Task: estimate the r2SCAN result for rhenium in place of an tantalum atom in amorphous Ta50Si20N30 (average over sites) (remark: not checked against measurements; a learned potential made the glass; only 2 sites gave a value; sites were chosen for an easy hop of the host's atom).
Answer: defect-pair binding energy with a neighbouring V_Ta (positive: attractive, negative: repulsive) -0.12 eV and ΔQ relative to Ta self-diffusion (ΔE_m − E_b, vacancy mechanism, E_b > 0 for attraction) -0.29 eV

Task: estimate the RPBE on r²SCAN geometries result for antimony in place of an tantalum atom in amorphous Ta40W35Si25 (average over sites) (remark: not checked against measurements; a learned potential made the glass; only 1 site gave a value; sites were chosen for an easy hop of the host's atom).
Answer: defect-pair binding energy with a neighbouring V_Ta (positive: attractive, negative: repulsive) 0.64 eV, E_m (hop into adjacent Ta vacancy) 0.04 eV and ΔQ relative to Ta self-diffusion (ΔE_m − E_b, vacancy mechanism, E_b > 0 for attraction) -1.02 eV

Q: What does r2SCAN give for In on Ta's site in amorphous Ta4N (mean over sites) (remark: not checked against measurements; a learned potential made the glass; only 2 sites gave a value; sites were chosen for an easy hop of the host's atom)?
A: The defect-pair binding energy with a neighbouring V_Ta (positive: attractive, negative: repulsive) is 0.18 eV, the E_m (hop into adjacent Ta vacancy) is 0.76 eV and the ΔQ relative to Ta self-diffusion (ΔE_m − E_b, vacancy mechanism, E_b > 0 for attraction) is -0.48 eV.

Task: estimate the RPBE on r²SCAN geometries result for lithium in place of an tantalum atom in amorphous Ta39Al14N47 (average over sites) (remark: not checked against measurements; a learned potential made the glass; sites were chosen for an easy hop of the host's atom).
Answer: defect-pair binding energy with a neighbouring V_Ta (positive: attractive, negative: repulsive) -0.48 eV, E_m (hop into adjacent Ta vacancy) 0.31 eV and ΔQ relative to Ta self-diffusion (ΔE_m − E_b, vacancy mechanism, E_b > 0 for attraction) -0.88 eV